At the r²SCAN level, the (0001) surface of hexagonal yttrium oxycyanamide (P63/mmc) (outermost layer O, subsurface Y) shows a surface energy σ of 1.0 J/m².